First-principles data

According to HSE06, Mg3FeO4 (Pm-3m) has a calculated band gap of 3.16 eV.
According to r2SCAN, TlReO4 (I4_1/a) has a calculated band gap of 3.37 eV.
According to r2SCAN, YCuTh2O5S (P4/nmm) has a calculated band gap of 1.92 eV.
At the HSE06 level, HfTi14Sn4TcO40 (P-1) shows a calculated band gap of 2.74 eV.
According to evGW0, ringwoodite (Mg2SiO4) has a calculated band gap of 8.99 eV. Experimentally, Mg2SiO4 (forsterite, Pnma) has an optical gap of 7.5 eV (single crystal, onset of absorption, possibly excitonic, band gap may be higher, optical transmission).
At the HSE06 level, MoB6O12 (R-3) shows a calculated band gap of 4.06 eV.
At the HSE06 level, Si2O3 (R-3c) shows a calculated band gap of 5.68 eV.
According to HSE06, La3Lu2Al3O12 (Ia-3d) has a calculated band gap of 5.07 eV.